{"formula": "CoNiCu", "sg": "Imm2", "xc": "r2SCAN", "N(E) within ~0.2 eV of EF [states/eV per atom]": 0.945, "Fermi-surface average of vF [10⁵ m/s]": 2.947, "spin polarization ratio near the Fermi energy [%]": -70.16, "maximum site-projected spin moment [Bohr magnetons]": 1.922}
{"formula": "AlWRu(11-20) surface", "sg": "P3m1", "case": "5.7 Å thin film", "xc": "r2SCAN", "N(E) within ~0.2 eV of EF [states/eV per atom]": 0.740}
{"formula": "Cu2NiSn", "sg": "Pmn21", "case": "(100) surface, 6.4 Å film", "xc": "PBEsol", "N(E) within ~0.2 eV of EF [states/eV per atom]": 0.519}
{"formula": "Zr3CN", "case": "(0001) film, about 10 Å thick, with B for the outermost C", "xc": "PBEsol", "N(E) within ~0.2 eV of EF [states/eV per atom]": 0.752}
{"formula": "palladium diarsenide", "sg": "I4/mmm", "case": "ultrathin sheet, 5-layer stack", "xc": "PBE+D3(BJ)", "remark": "doubtful", "N(E) within ~0.2 eV of EF [states/eV per atom]": 0.417}
{"formula": "HfZrTiN3(010) surface", "sg": "Imm2", "case": "6.7 Å thin film", "xc": "PBEsol", "N(E) within ~0.2 eV of EF [states/eV per atom]": 0.383}
{"formula": "ordered NiGe0.5Si0.5(001) surface", "sg": "P2_1/m", "case": "5.7 Å thin film", "xc": "PBE", "N(E) within ~0.2 eV of EF [states/eV per atom]": 0.560}
{"formula": "ZrCuSiP", "sg": "P4/nmm", "case": "(100) surface, 7.1 Å film", "xc": "PBE+rVV10L", "N(E) within ~0.2 eV of EF [states/eV per atom]": 0.483}
{"formula": "ordered Hf0.5Ti0.5N(010) surface", "sg": "C2/m", "case": "6.1 Å thin film", "xc": "PBE", "N(E) within ~0.2 eV of EF [states/eV per atom]": 0.450}
{"formula": "Pt5NiGe3Si", "sg": "Amm2", "xc": "PBE", "N(E) within ~0.2 eV of EF [states/eV per atom]": 0.409}
{"formula": "barium monosilicide", "sg": "Cmcm", "xc": "PBE", "N(E) within ~0.2 eV of EF [states/eV per atom]": 0.306}
{"formula": "Ni2Cu3", "sg": "I4/mmm", "xc": "PBE", "remark": "doubtful", "N(E) within ~0.2 eV of EF [states/eV per atom]": 0.800}